Computed values

compound & system & theory & remark & result \\
\hline
Cl interstitial in amorphous In-Ga-O (In:Ga = 3:1) & at a site where it rests at charge -1 as a chloride ion, with Cl bonded to In at 2.58 Å, In at 2.63 Å, In at 2.69 Å, In at 2.95 Å, Fermi level at the conduction band minimum, against ½Cl2 & HISS & a learned potential made the glass; not checked against measurements; one site in one model; includes a lasting rearrangement of the glass & E^f (q = -1) -0.67 eV \\
a-In-Ga-Zn-O (In:Ga:Zn = 3:1:1) containing an O_i defect & at a site where it rests at charge 0 as a peroxide ion, with O bonded to Zn at 1.96 Å, In at 2.22 Å, In at 2.26 Å, and O bonded to Ga at 2.03 Å, Zn at 2.05 Å, In at 2.59 Å, Fermi level at the conduction band minimum, against ½O2 & r2SCAN & a learned potential made the glass; not checked against measurements, and a related check on crystals missed; a single hole may be bound too weakly; one site in one model; a lower form of another sort isn't counted & E^f (q = -1) 0.25 eV \\
interstitial F in amorphous Ga-Zn oxide (Ga:Zn = 1:5) & at a site where it rests at charge -1 as a fluoride ion, with F bonded to Zn at 2.03 Å, Zn at 2.05 Å, Fermi level at the conduction band minimum, against ½F2 & r2SCAN & a learned potential made the glass; not checked against measurements; one site in one model & E^f (q = -1) -3.20 eV \\
the W vacancy on bcc W(111) & in a larger cell of 135 sites, ideal cut & RPBE & not checked against measurements; this ideal face wouldn't be stable in equilibrium & E$_{form}$ vs. bulk 0.64 eV \\